Computed values

At the r²SCAN+U level, Ca4Mn3SbO12 (P-1) shows an average volume of calcium atoms by Bader partitioning of 11.1 Å3, an average volume of manganese atoms by Bader partitioning of 6.9 Å3, an average volume of antimony atoms by Bader partitioning of 8.6 Å3 and an average volume of oxygen atoms by Bader partitioning of 12.2 Å3.
According to r²SCAN+rVV10, Ba2SiS4 (P21/m) has an average volume of barium atoms by Bader partitioning of 26.6 Å3, an average volume of silicon atoms by Bader partitioning of 5.5 Å3 and an average volume of sulfur atoms by Bader partitioning of 31.9 Å3.
At the r2SCAN meta-GGA level, PSeTh (P4/nmm, No. 129) shows an average volume of thorium atoms by Bader partitioning of 20.7 Å3, an average volume of phosphorus atoms by Bader partitioning of 21.4 Å3 and an average volume of selenium atoms by Bader partitioning of 28.3 Å3.
According to r²SCAN+rVV10, Bi2In (P2_1/m, No. 11) has an average volume of indium atoms by Bader partitioning of 26.1 Å3 and an average volume of bismuth atoms by Bader partitioning of 34.7 Å3.